We ran r²SCAN on the (103) surface plane of thorium platinum silicide (ThPt2Si2) (P4/nmm, #129) and found that its work function is 4.19 eV. We ran r²SCAN on HfZr7 (P-6m2) and found that its cell volume per atom is 23.4 Å3/atom. We ran r2SCAN+rVV10 on Hg2WO4 (C2/c) and found that its magnetic moment is 0.00 μB per atom. When the (331) surface of Heusler Ni2NbGa (Fm-3m) (no spin) is calculated with r²SCAN, the work function is 4.66 eV. When C54 TiGe2(311) surface (Fddd, #70) is calculated with r²SCAN (remark: on (311), O next to Ti, H to Ge), the energy of dissociatively adsorbed H2O with adjacent fragments, using the r²SCAN functional is -1.29 eV. We ran PBEsol on Zr2GaN (P63/mmc) and found that its mass density is 7.02 g/cm³, its formation energy ΔEcp relative to the most competing phases is 30 meV atom⁻¹ and its N(EF) is 0.31 per eV per atom. We ran r²SCAN on ordered ZnSe0.8S0.2 (I-4, #82) and found that its cell volume per atom is 22.0 Å3/atom. When lanthanum nickel germanide (La2Ni3Ge) (R-3m, #166) is calculated with r²SCAN, the K0 is 104 GPa. When Mo2AlC MAX phase is calculated with PBEsol, the K0 is 209 GPa. When cobalt gallium germanide (CoGaGe) (P2_1/m, #11) is calculated with r²SCAN, the magnetic moment is 0.00 μB per atom. When V32C15O (C2, #5) (spin polarization neglected) is calculated with r²SCAN, the cell volume per atom is 10.8 Å3/atom. When Zn12ZrSi5O24 (P1, #1) is calculated with r2SCANh, the cell volume per atom is 12.7 Å3/atom. We ran r²SCAN on Hf3TaGa2 (Fmm2) and found that its ΔHf is -0.44 eV/atom. When Ir5ZnGa4 (P4/mmm) is calculated with r²SCAN, the cell volume per atom is 13.8 Å3/atom. We ran HSE06 on alpha-NaVO3 (C2/c, #15) and found that its ΔHf is -2.38 eV/atom. Measurements on it find a formation enthalpy of -1151 kJ/mol, or -2.3868 eV/atom (298 K). When copper magnesium indium telluride (CuMgInTe3) (C222_1, #20) is calculated with r2SCAN+rVV10, the energy separation to the next conduction band at the CBM is 0.48 eV, the minimum splitting between the top two valence bands near the VBM is 0.01 eV, the smallest principal effective mass of holes is 0.66 m_0, the hole effective mass in the heaviest direction is 0.87 m_0, the abs(Ev↑ − Ev↓) is 0.00 eV and the splitting between the top two valence bands at the VBM is 0.01 eV.